Computed values

Q: What does r2SCAN+D3(BJ) give for ReNbS₂Te₂ in Pmn2₁ (+1.2% (001) biaxial strain)?
A: The lattice constant a is 3.398 Å, the lattice constant b is 6.137 Å, the lattice constant c is 12.96 Å, the density is 7.354 g/cm³, the mean distance to the nearest neighbour is 2.530 Å and the shortest distance from Nb to its first shell of neighbours is 2.416 Å.